Computed values

Mg$_{2}$GaCrN$_{4}$ (Pmn2$_{1}$) was studied in r2SCAN, where its average QTAIM atomic volume of Mg equals 5.2 Å^3, its average QTAIM atomic volume of Ga equals 9.7 Å^3, its average QTAIM atomic volume of Cr equals 8.0 Å^3 and its average QTAIM atomic volume of N equals 16.4 Å^3.

Within r²SCAN+U, Co2As2O7 (P1) is found to have an average QTAIM atomic volume of Co of 10.0 Å^3, an average QTAIM atomic volume of As of 7.2 Å^3 and an average QTAIM atomic volume of O of 13.7 Å^3.

TiNbZn6 (P4/mmm) was studied in r2SCAN, where its average QTAIM atomic volume of Ti equals 11.2 Å^3, its average QTAIM atomic volume of Nb equals 15.6 Å^3 and its average QTAIM atomic volume of Zn equals 15.2 Å^3.

Within r2SCAN, NaLi2CoH6 (P-3m1) is found to have an average QTAIM atomic volume of Na of 11.1 Å^3, an average QTAIM atomic volume of Li of 3.8 Å^3, an average QTAIM atomic volume of Co of 12.1 Å^3 and an average QTAIM atomic volume of H of 10.8 Å^3.